We ran rev-vdW-DF2//r2SCAN+rVV10 on the reaction CH3(g) + H* → CH4(g) (abstraction by a radical) at a surface Si atom on hydrogen-covered (110) surface of silicon (1.25 nm² cell) (remark: not checked against measurements) and found that its adsorption energy before reaction (negative if bound) is -0.12 eV, its reaction energy (from the separated reactants to the separated products) is -1.31 eV, its reaction energy (from the separated reactants to the adsorbed products, before desorption) is -1.42 eV and its desorption energy of the gaseous product is 0.11 eV.